DFT results

At the r2SCAN shifted to the HSE06 gap level, tetragonal HgCd(SeCN)4 [I-4, no. 82] shows a refractive index at 589 nm (E ⊥ c) of 2.17 and an index of refraction for c-polarized light (589 nm) of 1.95.

At the r2SCAN+U+rVV10 shifted to the HSE06 gap level, RbLiFe2I8 [P-3] shows a refractive index at 589 nm (E ⊥ c) of 2.53 and an index of refraction for c-polarized light (589 nm) of 2.51.

According to r2SCAN+rVV10 shifted to the HSE06 gap, CdSn2O2BrCl [Cm] has a RI (λ = 589 nm, ⊥ ab plane) of 2.22, a refractive index along the b axis at 589 nm of 2.31 and an a-axis refractive index at 589 nm of 2.39.

At the r2SCAN+rVV10 shifted to the HSE06 gap level, triclinic C12H14Br2N2PdS [P-1, no. 2] shows a n (λ = 589 nm, E nearly ⊥ bc) of 1.78, a refractive index for 589 nm light polarised at an angle of 35° to the b-axis of 1.97 and a n (λ = 589 nm, E at 51° to c) of 2.02.

According to r2SCAN shifted to the HSE06 gap + spin-orbit coupling, rhombohedral TlAtO3 [R3m, no. 160] has a refractive index at 589 nm (E ⊥ c) of 2.84 and an index of refraction for c-polarized light (589 nm) of 2.57.

According to r2SCAN+rVV10 shifted to the HSE06 gap, hexagonal UHCl2 [P63/mmc, no. 194] has a refractive index at 589 nm (E ⊥ c) of 2.25 and an index of refraction for c-polarized light (589 nm) of 1.95.

At the r2SCAN+rVV10 shifted to the HSE06 gap level, triclinic Rb2HgBe2Br6 [P-1, no. 2] shows a refractive index for 589 nm light polarised at an angle of 48° to the b-axis of 1.80, a RI at 589 nm (vibration direction 16° from a) of 1.82 and a n (λ = 589 nm, E at 29° to c) of 1.84.

According to r2SCAN+rVV10 shifted to the HSE06 gap, triclinic InI2Br [P-1, no. 2] has a RI at 589 nm (vibration direction 25° from a) of 2.33, a n (λ = 589 nm, E at 21° to c) of 2.34 and a refractive index for 589 nm light polarised at an angle of 58° to the b-axis of 2.40.